Simulation summary

Calculations on a pair made of a missing O atom and a Si atom occupying an Al lattice site in α-Al$_{2}$O$_{3}$ (charge -2, spin 1/2, about C1 symmetry, nucleus: Al with 5 O at 1.88 to 2.06 Å, 2.29 Å from the atom with the most spin) with DFT-HSE06 yield a ²⁷Al C$_{Q}$ of -18.5 MHz, an asymmetry parameter of the electric-field-gradient (EFG) tensor of 0.20, a net spin within the atom's Voronoi cell of 0.036 electrons, a N$_{s}$↑ − N$_{s}$↓ in the atom's PAW sphere of 0.003 electrons, a local p-channel spin population (PAW-sphere projection) of 0.004 electrons and an integrated d spin density inside the atomic PAW sphere of 0.003 electrons.